First-principles data

AgAuZnCl4 (space group I-4) by r²SCAN+D4 => volume 24.4 Å³/atom
In2Ga2Al2SbAs5 (space group P1) by PBEsol => computed band gap 0.37 eV